DFT results

ordered In0.5Al0.5Sb [R3m, No. 160], point defect Ge_Al (site 2 of 2), 1 in 8 / r2SCAN / lattice parameter along the a axis 4.515 angstrom / cell length c 44.09 angstrom / mean distance between the dopant and its 4 nearest neighbours 2.762 angstrom / volumetric strain based on volume per atom 0.571 %
B2PbSe4 [I422, No. 97], point defect Sb_Se, 1 in 16 / r2SCAN / lattice parameter along the a axis 7.564 angstrom / cell length c 5.550 angstrom / mean distance between the dopant and its 2 nearest neighbours 2.289 angstrom / volumetric strain based on volume per atom 1.498 %
Fe3Ni4 [Immm, No. 71] / r2SCAN / lattice parameter along the a axis 2.510 angstrom / b 3.490 angstrom / cell length c 17.75 angstrom / density 8.593 g/cm3 / average nearest-neighbor distance ⟨dNN⟩ 2.484 angstrom / shortest nearest-neighbor distance 2.475 angstrom
Ge2Si5 [C2/m], Sn substituting for Si (site 3 of 5), 1 in 30 / r2SCAN / lattice parameter along the a axis 17.03 angstrom / b 3.916 angstrom / cell length c 9.564 angstrom / mean distance between the dopant and its 4 nearest neighbours 2.555 angstrom / volumetric strain based on volume per atom 1.417 %
zircon-type O4SiZr, point defect Li_Zr, 1 in 6 / r2SCAN / lattice parameter along the a axis 6.619 angstrom / cell length c 6.027 angstrom / mean distance between the dopant and its 8 nearest neighbours 2.286 angstrom / volumetric strain based on volume per atom 0.376 %
Al2Cu3Y [Cmmm, No. 65], point defect La_Y, 1 in 6 / r2SCAN / lattice parameter along the a axis 5.261 angstrom / b 8.798 angstrom / cell length c 4.112 angstrom / mean distance between the dopant and its 18 nearest neighbours 3.231 angstrom / volumetric strain based on volume per atom 1.276 %
AsLa2Pd2Si [P-6m2, No. 187] / r2SCAN / lattice parameter along the a axis 4.325 angstrom / cell length c 8.356 angstrom / density 7.282 g/cm3 / average nearest-neighbor distance ⟨dNN⟩ 2.750 angstrom / shortest nearest-neighbor distance 2.497 angstrom
ClH2LiO [Pmma, No. 51], point defect N_O, 1 in 8 / r2SCAN / lattice parameter along the a axis 5.760 angstrom / b 3.798 angstrom / cell length c 5.137 angstrom / mean distance between the dopant and its 2 nearest neighbours 1.025 angstrom / volumetric strain based on volume per atom 0.630 %
hexagonal NTa2 [P-31m, No. 162] / r2SCAN / lattice parameter along the a axis 5.298 angstrom / cell length c 4.936 angstrom [measured: a = 5.255, c = 4.919 Å (trigonal)]
V7Pt [I4/mmm] / r2SCAN / lattice parameter along the a axis 4.219 angstrom / cell length c 11.98 angstrom
Br2I4Sn3 [P-3m1, No. 164], point defect In_Sn (next to 3 Br and 3 I), 1 in 12 / rVV10 / lattice parameter along the a axis 4.479 angstrom / cell length c 20.20 angstrom / mean distance between the dopant and its 6 nearest neighbours 3.097 angstrom / volumetric strain based on volume per atom -0.413 %
Hf3TiSe5Te3 [P3m1], Sb substituting for Se (site 5 of 5), 20% Sb / r2SCAN+D3(BJ) / lattice parameter along the a axis 3.740 angstrom / cell length c 26.35 angstrom / mean distance between the dopant and its 3 nearest neighbours 3.012 angstrom / volumetric strain based on volume per atom 0.958 %
LiNbO3-type GeO3Zn, point defect Cu_Zn, 1 in 8 / r2SCAN / lattice parameter along the a axis 5.024 angstrom / cell length c 13.08 angstrom / mean distance between the dopant and its 3 nearest neighbours 2.011 angstrom / volumetric strain based on volume per atom 0.024 %
rock-salt GaTe [Fm-3m, No. 225], point defect Al_Ga, 1 in 27 / r2SCAN / lattice parameter along the a axis 5.871 angstrom / mean distance between the dopant and its 6 nearest neighbours 2.835 angstrom / volumetric strain based on volume per atom 0.173 %
AsGa2In2N3 [R3m, No. 160], point defect Pb_In (4-fold site), 1 in 8 / r2SCAN / lattice parameter along the a axis 3.573 angstrom / cell length c 35.45 angstrom / mean distance between the dopant and its 4 nearest neighbours 2.299 angstrom / volumetric strain based on volume per atom 1.550 %
CoCu2S8Ti3 [R-3m, No. 166], point defect P_S (next to 1 Cu and 3 Ti), 1 in 16 / r2SCAN / lattice parameter along the a axis 6.954 angstrom / cell length c 17.28 angstrom / mean distance between the dopant and its 4 nearest neighbours 2.365 angstrom / volumetric strain based on volume per atom -0.085 %
As4CaRh6 [P-6m2, No. 187], point defect P_As (9-fold site), 1 in 12 / r2SCAN / lattice parameter along the a axis 7.206 angstrom / cell length c 3.763 angstrom / mean distance between the dopant and its 9 nearest neighbours 2.458 angstrom / volumetric strain based on volume per atom -0.861 %
CuKMgSe2 [P2/c, No. 13] / PBEsol / lattice parameter along the a axis 7.421 angstrom / b 5.534 angstrom / cell length c 6.536 angstrom / density 3.712 g/cm3 / average nearest-neighbor distance ⟨dNN⟩ 2.542 angstrom / conventional-cell β 108.3 deg
Cu2GaMn [P4/mmm, No. 123] / r2SCAN / lattice parameter along the a axis 3.691 angstrom / cell length c 3.765 angstrom
InAl3Sb4 [Cm] / HSE06 / lattice parameter along the a axis 14.68 angstrom / b 4.425 angstrom / cell length c 7.670 angstrom / density 4.621 g/cm3 / average nearest-neighbor distance ⟨dNN⟩ 2.684 angstrom / conventional-cell β 99.99 deg
Au2KPSe4 [I222, No. 23], point defect Sb_P, 1 in 4 / r2SCAN / lattice parameter along the a axis 6.504 angstrom / b 8.360 angstrom / cell length c 8.607 angstrom / mean distance between the dopant and its 4 nearest neighbours 2.528 angstrom / volumetric strain based on volume per atom 2.552 %
La3O6Y [P-6m2, No. 187], point defect F_O, 1 in 18 / r2SCAN / lattice parameter along the a axis 6.253 angstrom / cell length c 6.450 angstrom / mean distance between the dopant and its 4 nearest neighbours 2.517 angstrom / volumetric strain based on volume per atom 0.041 %
GeNTi3 [Cmcm, No. 63] / r2SCAN / lattice parameter along the a axis 3.171 angstrom / b 10.44 angstrom / cell length c 8.068 angstrom
O2Pb, (010)-oriented slab, about 15 Å thick / PBEsol / lattice parameter along the a axis 5.067 angstrom / b 5.478 angstrom / average nearest-neighbor distance ⟨dNN⟩ 2.128 angstrom / thickness t measured between outermost atomic centres 13.79 angstrom